Compound & Space group & System & Theory & Remark & Result & measured \\
\hline
Bi$_2$SrO$_4$ & C2/m, No. 12 & +1% strain applied along the [001] axis & PET-MAD-S 1.6+D3(BJ) (machine-learned potential) & without LO-TO splitting & highest optical phonon frequency at Γ 678 cm⁻¹ & - \\
GaAl3P2Sb2 & P-4m2 & -1% uniaxial strain along [001] & DFT (r2SCAN) & - & lowest optical phonon frequency at Γ (imaginary shown as negative) 57.83 cm⁻¹ & - \\
Ga$_5$AgS$_4$Se$_4$ & P$\bar{4}$2m, No. 111 & - & DFT (PBEsol) & doubtful & direction-averaged optical dielectric constant 7.703; n$_∞$ (orientational average) 2.776 & - \\
Au$_2$SiSe$_3$ & Imm2, No. 44 & - & DFT (LDA) & - & enthalpy of formation 0.07 eV/atom & - \\
ordered Al$_{0.5}$In$_{0.5}$N & Pmn2$_1$, No. 31 & - & GLLB-SC & - & calculated E$_{gap}$ 2.18 eV & Al0.5In0.5N (alloy, wurtzite, P63mc): optical gap 2.56 eV (film, sputtered on sapphire, degenerate n-type 10^20-10^21 cm-3, Burstein-Moss shifted) \\
RhNiAl2 & Pmma & - & DFT (PBEsol) & - & electrical resistivity at 300 K 10.0 uOhm cm & - \\
AuLaBaO$_4$ & I4mm, No. 107 & using the BaLaCuO$_4$ cell parameters & MACE-MPA-0 (machine-learned potential) & - & lowest optical phonon frequency at Γ (imaginary shown as negative) -41.67 cm⁻¹ & - \\
Be2Cd2STe3 & Pmm2 & on the lattice of Be2Hg2STe3 & PET-MAD-S 1.6 (machine-learned potential) & - & lowest optical phonon frequency at Γ (imaginary shown as negative) 30.23 cm⁻¹ & - \\